Computed values

ScAl7N8 (Cm)
functional: r2SCAN meta-GGA
highest linear electro-optical (Pockels) coefficient: 1.42 pm/V
maximum electro-optic figure of merit n³r: 14.2 pm/V
maximum n³r/ε with ε along the applied field: 1.41 pm/V

Zn₄Se₃S (P4̄3m, cubic)
functional: r2SCAN meta-GGA
highest linear electro-optical (Pockels) coefficient: 2.62 pm/V
maximum electro-optic figure of merit n³r: 39.9 pm/V
maximum n³r/ε with ε along the applied field: 4.31 pm/V
index of refraction: 2.481

AsSe₂ (C2, monoclinic)
functional: r²SCAN and r²SCAN+rVV10
highest linear electro-optical (Pockels) coefficient: 20.4 pm/V
maximum electro-optic figure of merit n³r: 715 pm/V
maximum n³r/ε with ε along the applied field: 39.8 pm/V

Cs₂Ba₂C₃O₉ (I2₁3, cubic)
functional: r2SCAN meta-GGA
highest linear electro-optical (Pockels) coefficient: 0.25 pm/V
maximum electro-optic figure of merit n³r: 1.08 pm/V
maximum n³r/ε with ε along the applied field: 0.14 pm/V
index of refraction: 1.629